{"compound": "benzaldehyde adsorbed on dried amorphous SiO2, with strained, exposed Si and 1.4 free OH per nm²", "system": "associative (non-dissociative) adsorption at 0.69 nm⁻²", "method": "rev-vdW-DF2//r2SCAN+rVV10", "remark": "the same calculation in r2SCAN+rVV10 missed its lab check; one small patch, and a learned potential made the glass; the surface is metastable, as it has a lower form; at best metastable, as a reacted form is lower in r2SCAN+rVV10", "adsorption energy (negative if bound) [eV]": -1.35}
{"compound": "RuCpEt(CO)2 adsorbed on Si(100)-(2×1), with one H on each dimer atom", "system": "associative (non-dissociative) adsorption at 0.85 nm⁻²", "method": "HSE06-D3//r2SCAN+rVV10", "remark": "not checked against measurements", "adsorption energy (negative if bound) [eV]": -0.64}